Calculated properties

Task: estimate the HSE06 result for Hf2TiCrN4 (Imma) (Imma order with 62% unlike pairs).
Answer: calculated E_gap 0.00 eV

Task: estimate the HSE06 result for hexagonal PbTe (No. 194) ([0001] axis strained uniaxially by +2%).
Answer: calculated E_gap 0.46 eV
As measured, unstrained PbTe (Fm-3m) has a band gap of 0.31 eV (direct).

Task: estimate the r2SCAN result for CsLaPb2O6 (P4/mmm).
Answer: average DOS within approximately ±0.2 eV of the Fermi level 0.217 states/eV per atom

Task: estimate the r2SCAN result for Au2Ag3 (Immm).
Answer: a 2.880 Å, b-axis length 4.147 Å, cell parameter along the c axis 14.56 Å, crystallographic density D_x 13.70 g/cc, mean nearest-neighbour distance 2.880 Å and shortest Ag–neighbor distance in the first coordination shell 2.880 Å

Q: What does optPBE-vdW give for Ta4TiAl3 (Fmmm)?
A: The volume per atom is 17.2 Å³ per atom.

Task: estimate the r2SCAN result for triclinic Co9AgCu2 (No. 2) (ε_biax = -1.5% in the (001) plane, all other strains zero).
Answer: calculated E_gap 0.00 eV

Q: What does BEEF-vdW give for rhombohedral Ta2Zn2C (No. 166)?
A: The volume per atom is 15.1 Å³ per atom.

Q: What does GFN1-xTB (tight binding) give for tetragonal Ge9C (No. 82)?
A: The isotropic shear modulus μ (Hill approximation) is 40.42 GPa, the E_Hill is 103.8 GPa, the elastic stiffness constant C11 is 127.7 GPa, the elastic stiffness constant C12 is 51.95 GPa, the elastic stiffness constant C13 is 59.39 GPa and the elastic stiffness constant C33 is 124.0 GPa.

Q: What does vdW-DF-C09 give for tetragonal AgAlGeS4 (No. 82) ([001] axis strained uniaxially by -1%) (remark: doubtful)?
A: The average electron effective mass is 0.90 m_e.

Q: What does PBEsol give for triclinic MgP4O8 (No. 2)?
A: The volume per atom is 12.7 Å³ per atom.

Q: What does SCAN+rVV10 give for trigonal SnPt3S4Se4 (No. 156)?
A: The ΔE_f is -0.52 eV atom⁻¹.

Task: estimate the MACE-MPA-0 (machine-learned potential) result for tetragonal FePd6Ru (No. 123) (remark: without LO-TO splitting).
Answer: highest-frequency Γ mode without LO–TO splitting 200 1/cm

Q: What does HSE06 give for tetragonal Y3Ru2Au (No. 123)?
A: The average DOS within approximately ±0.2 eV of the Fermi level is 0.402 states/eV per atom.

Q: What does mBEEF give for Mg2Cd5Te7 (R3m)?
A: The calculated E_gap is 1.50 eV.

Task: estimate the MACE-MPA-0 (machine-learned potential) result for Zr3NbAl2C2 (P3m1).
Answer: lowest zone-center optical phonon frequency (negative if imaginary) 68.48 1/cm

Task: estimate the PET-OMAD-S (machine-learned potential) result for monoclinic K3NaAu2As2 (No. 6) (remark: without LO-TO splitting).
Answer: highest-frequency Γ mode without LO–TO splitting 216 1/cm

Task: estimate the PBEsol result for monoclinic KO3I (No. 11).
Answer: total (electronic + ionic) dielectric constant 7.2
When it is measured, the static permittivity is 16.9 (monoclinic, at 2 MHz).

Q: What does PBEsol give for double perovskite Ba2ZnMoO6?
A: The Poisson's ratio from the Hill-averaged bulk and shear moduli is 0.306, the longitudinal wave velocity of the polycrystalline aggregate is 5.795 km s⁻¹, the speed of sound (shear waves, polycrystal) is 3.064 km s⁻¹ and the Debye temperature from elastic constants is 432.4 K.

Task: estimate the rev-vdW-DF2 result for N3Cl (Cmc21).
Answer: volume per atom 16.8 Å³ per atom

Q: What does PET-OMat-S (machine-learned potential) give for orthorhombic Nb2MoIr3Co6 (No. 47) ((001) biaxial strain, ε = +1.2%)?
A: The volume per atom is 13.2 Å³ per atom.

Q: What does HSE06 give for tetragonal KLiCrO4 (No. 82) ((001) biaxial strain, ε = +1%) (remark: doubtful)?
A: The hole conductivity effective mass (directional harmonic mean) is 5.889 m_e.

Q: What does HISS give for cubic Zr6AlSnC2 (No. 225) (in the Ti6AlSnC2 lattice)?
A: The average DOS within approximately ±0.2 eV of the Fermi level is 0.288 states/eV per atom.

Task: estimate the SCAN result for tetragonal Cs2Rb2Mg4Sb3As (No. 107).
Answer: hole conductivity effective mass (directional harmonic mean) 0.546 m_e

Task: estimate the PBEsol result for orthorhombic Pb3O4 (No. 55) (pressurized to 3 GPa).
Answer: average electron effective mass 0.56 m_e

Q: What does PET-MAD-S 1.6+D3(BJ) (machine-learned potential) give for La2S2HF (P-6m2) (remark: without LO-TO splitting)?
A: The highest-frequency Γ mode without LO–TO splitting is 967 1/cm.

Q: What does SCAN give for Ni4B3 (Pnma)?
A: The average DOS within approximately ±0.4 eV of the Fermi level is 0.327 states/eV per atom.

Task: estimate the HSE06 result for orthorhombic Ni2AgCu5 (No. 25).
Answer: average DOS within approximately ±0.2 eV of the Fermi level 0.310 states/eV per atom

Task: estimate the vdW-DF-C09 result for Sn2Mg2SeTe3 (P3m1) (remark: doubtful: it includes the strain energy of another functional's geometry).
Answer: ΔE_f -0.42 eV atom⁻¹

Q: What does SevenNet-0 (machine-learned potential) give for orthorhombic SnO2 (No. 61)?
A: The ΔE_f is -1.64 eV atom⁻¹.
In experiments on SnO2 (tetragonal, P42/mnm), the formation enthalpy is -580.7 kJ/mol (298 K).

Q: What does HSE06 give for Li3MgPd4Zn4 (Cm) (remark: doubtful: it includes the strain energy of another functional's geometry)?
A: The ΔE_f is -0.58 eV atom⁻¹.

Q: What does MS0 give for T′-La2CuO4 (ε_biax = +1.6% in the (100) plane, all other strains zero)?
A: The average DOS within approximately ±0.2 eV of the Fermi level is 0.105 states/eV per atom.

Task: estimate the PBEsol result for La4RhAg3 (Pmm2) (-0.75% biaxial strain in the (100) plane).
Answer: average DOS within approximately ±0.2 eV of the Fermi level 0.930 states/eV per atom, strain energy 0.738 meV atom⁻¹ and mean in-plane stress σ_∥ (positive = tensile) -0.530 GPa